Simulation summary

formula & symmetry & case & functional & remark & result \\
\hline
zinc-blende AlP & F-43m & interstitial C & r2SCAN & the spin is unsure; a lower state may be missing & no. of unpaired electrons for defect charge +2 0.0; no. of unpaired electrons for defect charge +1 1; no. of unpaired electrons for defect charge 0 2; no. of unpaired electrons for defect charge -1 1; no. of unpaired electrons for defect charge -2 0.0; μ_C in the PAW sphere at defect charge state q = +1 0.35 Bohr magnetons \\
alpha-germanium monotelluride & R3m & interstitial Ti atom (Ti$_{\mathrm{i}}$) & r2SCAN+rVV10 & the spin is unsure; a lower state may be missing & no. of unpaired electrons for defect charge +4 0.0; no. of unpaired electrons for defect charge +3 1; μ_Ti in the PAW sphere at defect charge state q = +3 0.65 Bohr magnetons \\
elemental silicon & - & substitutional Ni (NiSi) & r2SCAN & - & no. of unpaired electrons for defect charge 0 0.0; no. of unpaired electrons for defect charge -1 1; μ_Ni in the PAW sphere at defect charge state q = -1 0.35 Bohr magnetons \\
bixbyite yttrium(III) oxide & - & interstitial Cu atom (Cu$_{\mathrm{i}}$) & r2SCAN & the spin is unsure; a lower state may be missing; the guest may have taken a host atom's site & no. of unpaired electrons for defect charge -1 0.0 \\
tetragonal PbTiO3 & P4mm & Mo on Pb's site & r2SCAN & the spin is unsure & no. of unpaired electrons for defect charge +4 0.0; no. of unpaired electrons for defect charge +3 1; no. of unpaired electrons for defect charge +2 2; μ_Mo in the PAW sphere at defect charge state q = +3 0.86 Bohr magnetons; μ_Mo in the PAW sphere at defect charge state q = +2 1.70 Bohr magnetons \\
tetragonal perovskite barium titanium oxide & - & substitutional Fe impurity at the Ti site (FeTi) & r2SCAN & the perfect host is probably unstable at 0 K & no. of unpaired electrons for defect charge +1 3; no. of unpaired electrons for defect charge 0 4; no. of unpaired electrons for defect charge -1 5; no. of unpaired electrons for defect charge -2 4; μ_Fe in the PAW sphere at defect charge state q = +1 2.47 Bohr magnetons; μ_Fe in the PAW sphere at defect charge state q = 0 3.30 Bohr magnetons \\
tetragonal zirconium oxide & - & substitutional Ni impurity at the Zr site (NiZr) & r2SCAN & - & no. of unpaired electrons for defect charge +6 2; no. of unpaired electrons for defect charge +5 1; no. of unpaired electrons for defect charge +4 0.0; no. of unpaired electrons for defect charge -1 3; no. of unpaired electrons for defect charge -2 2; no. of unpaired electrons for defect charge -3 1 \\
hexagonal lanthanum(III) oxide & P$\bar{3}$m1 & substitutional Ru impurity at the La site (RuLa) & r2SCAN & the spin is unsure & no. of unpaired electrons for defect charge +5 2; no. of unpaired electrons for defect charge +3 2; no. of unpaired electrons for defect charge +2 3; no. of unpaired electrons for defect charge 0 3; no. of unpaired electrons for defect charge -1 2; no. of unpaired electrons for defect charge -2 1 \\
rutile stannic oxide & - & substitutional Au impurity at the Sn site (AuSn) & r2SCAN & the spin is unsure & no. of unpaired electrons for defect charge +1 0.0; no. of unpaired electrons for defect charge 0 1 \\
zinc(II) selenide & - & substitutional Hf impurity at the Zn site (HfZn) & r2SCAN & the spin is unsure & no. of unpaired electrons for defect charge +2 0.0; no. of unpaired electrons for defect charge +1 1 \\
Al$_7$BN$_8$ & Cm & substitutional Ta impurity at the B site (TaB), an ordered alloy & r2SCAN & the spin is unsure & no. of unpaired electrons for defect charge +2 0.0; no. of unpaired electrons for defect charge +1 1; no. of unpaired electrons for defect charge 0 2; no. of unpaired electrons for defect charge -1 3; μ_Ta in the PAW sphere at defect charge state q = +1 0.63 Bohr magnetons; μ_Ta in the PAW sphere at defect charge state q = 0 1.21 Bohr magnetons \\
monoclinic gallia & - & substitutional Mo impurity at the Ga site (MoGa), on the 4i site with 4 O neighbours at a mean 1.85 Å & r2SCAN & the spin is unsure & no. of unpaired electrons for defect charge +3 0.0; no. of unpaired electrons for defect charge +2 1; no. of unpaired electrons for defect charge +1 2; μ_Mo in the PAW sphere at defect charge state q = +2 0.82 Bohr magnetons; μ_Mo in the PAW sphere at defect charge state q = +1 1.64 Bohr magnetons \\
gallium(III) arsenide & - & interstitial P atom (P$_{\mathrm{i}}$) & r2SCAN & the spin is unsure; a lower state may be missing & no. of unpaired electrons for defect charge +1 0.0; no. of unpaired electrons for defect charge 0 1; no. of unpaired electrons for defect charge -1 0.0; μ_P in the PAW sphere at defect charge state q = 0 0.15 Bohr magnetons \\
α-trisilicon tetranitride & - & interstitial P atom (P$_{\mathrm{i}}$) & r2SCAN & the spin is unsure; a lower state may be missing & no. of unpaired electrons for defect charge +3 0.0; no. of unpaired electrons for defect charge +2 1; no. of unpaired electrons for defect charge +1 0.0; no. of unpaired electrons for defect charge 0 1; no. of unpaired electrons for defect charge -1 0.0; no. of unpaired electrons for defect charge -3 0.0 \\
aluminium arsenide & - & interstitial Au atom (Au$_{\mathrm{i}}$) & r2SCAN & a lower state may be missing & no. of unpaired electrons for defect charge +1 0.0; no. of unpaired electrons for defect charge 0 1; no. of unpaired electrons for defect charge -1 0.0 \\
baddeleyite-type hafnium dioxide & - & substitutional Rh impurity at the Hf site (RhHf) & r2SCAN & the spin is unsure & no. of unpaired electrons for defect charge +2 3; no. of unpaired electrons for defect charge +1 2; no. of unpaired electrons for defect charge 0 1; no. of unpaired electrons for defect charge -1 0.0; no. of unpaired electrons for defect charge -3 0.0; μ_Rh in the PAW sphere at defect charge state q = +2 1.36 Bohr magnetons \\
Si2CN4 & Aea2 & B on C's site & r2SCAN & - & no. of unpaired electrons for defect charge 0 1; no. of unpaired electrons for defect charge -1 0.0 \\
4H-SiC & P63mc & In on C's site, on the 2b site with 4 Si neighbours at a mean 1.88 Å & r2SCAN & the spin is unsure & no. of unpaired electrons for defect charge +4 1; no. of unpaired electrons for defect charge 0 1; no. of unpaired electrons for defect charge -1 0.0; μ_In in the PAW sphere at defect charge state q = +4 0.20 Bohr magnetons; μ_In in the PAW sphere at defect charge state q = 0 0.23 Bohr magnetons \\
wurtzite beryllia & P6$_3$mc & substitutional vanadium impurity at the Be site & r2SCAN & - & no. of unpaired electrons for defect charge -3 4; μ_V in the PAW sphere at defect charge state q = +2 0.95 Bohr magnetons; μ_V in the PAW sphere at defect charge state q = +1 1.81 Bohr magnetons; μ_V in the PAW sphere at defect charge state q = 0 2.53 Bohr magnetons; μ_V in the PAW sphere at defect charge state q = -1 3.03 Bohr magnetons; μ_V in the PAW sphere at defect charge state q = -2 3.23 Bohr magnetons \\
GeSi3 & P-4m2 & interstitial Cu, an ordered alloy & r2SCAN & the spin is unsure; a lower state may be missing & no. of unpaired electrons for defect charge +1 0.0; no. of unpaired electrons for defect charge 0 1; μ_Cu in the PAW sphere at defect charge state q = 0 0.10 Bohr magnetons \\
AlSb & F-43m & interstitial Ta & r2SCAN+rVV10 & the spin is unsure; a lower state may be missing & no. of unpaired electrons for defect charge +2 3; no. of unpaired electrons for defect charge +1 2; no. of unpaired electrons for defect charge 0 1; no. of unpaired electrons for defect charge -1 0.0; μ_Ta in the PAW sphere at defect charge state q = +2 1.48 Bohr magnetons; μ_Ta in the PAW sphere at defect charge state q = +1 0.98 Bohr magnetons \\
rhombohedral aluminum trifluoride & - & substitutional W impurity at the Al site (WAl) & r2SCAN & the spin is unsure & no. of unpaired electrons for defect charge +3 0.0; no. of unpaired electrons for defect charge +2 1; no. of unpaired electrons for defect charge +1 2; no. of unpaired electrons for defect charge 0 3; no. of unpaired electrons for defect charge -1 2; no. of unpaired electrons for defect charge -2 3 \\
B20 ruthenium monosilicide & - & interstitial Cr atom (Cr$_{\mathrm{i}}$) & r2SCAN & a lower state may be missing & no. of unpaired electrons for defect charge +4 0.0; no. of unpaired electrons for defect charge +3 3; μ_Cr in the PAW sphere at defect charge state q = +3 1.59 Bohr magnetons \\
lead zirconate titanate 50/50 & R3m & substitutional Mo impurity at the Zr site (MoZr) & r2SCAN & the spin is unsure & no. of unpaired electrons for defect charge +2 0.0; no. of unpaired electrons for defect charge +1 1; no. of unpaired electrons for defect charge 0 2; no. of unpaired electrons for defect charge -1 3; μ_Mo in the PAW sphere at defect charge state q = +1 0.78 Bohr magnetons; μ_Mo in the PAW sphere at defect charge state q = 0 1.52 Bohr magnetons \\